Calculated properties

With DFT-HSE06, we obtain for the Ag2HgSiSe4 (1 0 0) surface [I-42m] (8.8 Å thick) an E_vac − E_VBM of 6.10 eV.
Calculations on the cadmium selenide (1 0 0) surface [Pmmn] (4.3 Å thick) with DFT (LDA) yield an E_vac − E_VBM of 6.14 eV. When CdSe (wurtzite, P63mc) is measured, the ionisation energy is 6.5 eV.
Calculations on the Al3PAs2 (10-10) surface [P63mc] (6.9 Å thick) with DFT-r2SCAN yield an E_vac − E_VBM of 5.67 eV.
With DFT-PBEsol, we obtain for the Pb3S2Se (0 1 0) surface [C2/c] (19.0 Å thick) an E_vac − E_VBM of 4.36 eV.
With DFT-HSE06, we obtain for the NaBeP (11-20) surface [P63/mmc] (3.7 Å thick) an E_vac − E_VBM of 4.33 eV.
With r²SCAN+SOC, we obtain for the WMoAl2N4 (11-20) surface [P3m1] (6.0 Å thick) an E_vac − E_VBM of 4.11 eV.
With DFT-HSE06, we obtain for the Ca3SnSe4 (1 1 0) surface [P4/mmm] (11.8 Å thick) an E_vac − E_VBM of 4.45 eV.
With HSE12, we obtain for the KBiSTe (11-20) surface [R3m] (4.3 Å thick) an E_vac − E_VBM of 5.07 eV.
Calculations on a 2D sheet of NbSe2I2 [C2/m] (1L) with TASK yield an E_vac − E_VBM of 5.36 eV.
With HISS, we obtain for a (100) slab of Ba2SrS3 (approx. thickness: 11 Å, orientation: {110} (parent cubic basis), substitution: Ra for outermost Ba) an E_vac − E_VBM of 4.39 eV.
With DFT-HSE06, we obtain for the Ba2HgSbBi (1 0 0) surface [Cmc21] (7.4 Å thick) an E_vac − E_VBM of 3.87 eV.
With DFT-r2SCAN, we obtain for the Ca2BiSb (11-20) surface [R3m] (9.8 Å thick) an E_vac − E_VBM of 3.91 eV.